Calculated properties

* tetragonal MnFeAs: DFT (r2SCAN) (remark: the magnetic order is undecided) net magnetic moment μ 0.93 μB/atom
* monoclinic SiCl₃ in C2/m, #12: r²SCAN+D4 net magnetic moment μ 0.00 μB/atom
* orthorhombic WPt₂ in Immm, #71: DFT (r2SCAN) net magnetic moment μ 0.00 μB/atom
* tetragonal Gd₂Pt₃AuGe₄ in P4̄m2, #115: DFT (r2SCAN) net magnetic moment μ 0.00 μB/atom
* monoclinic VOF₂ in Cc, #9: r²SCAN+rVV10 net magnetic moment μ 0.00 μB/atom
* orthorhombic K₃TaTe₄ in Cmc2₁, #36: DFT-PBE net magnetic moment μ 0.00 μB/atom
* monoclinic La₂MnTcO₆ in P2₁/c, #14: r²SCAN+U net magnetic moment μ 0.20 μB/atom
* tetragonal CsPb2Br5 in I4/mcm: r²SCAN+rVV10 net magnetic moment μ 0.00 μB/atom
* monoclinic KPH₂ in P2₁/m, #11: DFT (r2SCAN) net magnetic moment μ 0.00 μB/atom
* monoclinic SrCrSi₂O₆ in C2/c, #15: DFT (r2SCAN) net magnetic moment μ 0.00 μB/atom
* SrReF6 in Fm-3m: DFT (r2SCAN) net magnetic moment μ 0.00 μB/atom
* Bi2MgHgS5 in C2/m: DFT (r2SCAN) net magnetic moment μ 0.00 μB/atom
* rhombohedral LiBiNi₂O₆ in R3, #146: DFT (r2SCAN) net magnetic moment μ 0.00 μB/atom
* cubic Mn₄Ni₃CuP₄ in P4̄3m, #215: DFT (r2SCAN) net magnetic moment μ 1.42 μB/atom
* hexagonal Mn₂Ge in P6̄2m, #189: DFT (r2SCAN) net magnetic moment μ 2.09 μB/atom
* KLaGeSe4 in P21: DFT-PBE net magnetic moment μ 0.00 μB/atom
* rhombohedral Cu₂MgO₄ in R3̄m, #166: DFT (r2SCAN) net magnetic moment μ 0.00 μB/atom
* trigonal Cs₂OsF₆ in P3̄m1, #164: r²SCAN+rVV10 (remark: the magnetic order is undecided) net magnetic moment μ 0.00 μB/atom
* TlSbO3 in P-31c: r²SCAN+rVV10 net magnetic moment μ 0.00 μB/atom
* tetragonal K₂CdSiS₄ in I4̄2m, #121: HSEsol net magnetic moment μ 0.00 μB/atom
* orthorhombic Co₂IrPd₂ in Immm, #71: DFT (r2SCAN) net magnetic moment μ 1.11 μB/atom
* Fe2Al5 in C2/m: DFT (r2SCAN) net magnetic moment μ 0.00 μB/atom
* tetragonal Zr₅V₂H₁₃ in I4̄m2, #119: DFT (r2SCAN) net magnetic moment μ 0.00 μB/atom
* monoclinic NaScV₃O₅ in P2/m, #10: r²SCAN+U net magnetic moment μ 0.00 μB/atom
* orthorhombic MnTiCl₄ in Imma, #74: r²SCAN+U net magnetic moment μ 0.50 μB/atom
* orthorhombic AuTe₂Cl in Cmcm, #63: r²SCAN+rVV10 net magnetic moment μ 0.00 μB/atom
* monoclinic ordered Rb₀.₅Na₀.₅PO₃ in C2, #5: DFT (r2SCAN) net magnetic moment μ 0.00 μB/atom
* triclinic (H₃PO)(PI₃) in P1, #1: r²SCAN+D4 net magnetic moment μ 0.00 μB/atom
* hexagonal Li₃Fe₆Ge₄ in P6/mmm, #191: DFT (r2SCAN) net magnetic moment μ 0.00 μB/atom
* Na10Hg2O7 in C2: DFT (r2SCAN) net magnetic moment μ 0.00 μB/atom
* monoclinic AgCdI₃ in Cc, #9: DFT (LDA) net magnetic moment μ 0.00 μB/atom
* hexagonal HfMn₆Sn₄As₂ in P6/mmm, #191: DFT (r2SCAN) net magnetic moment μ 0.00 μB/atom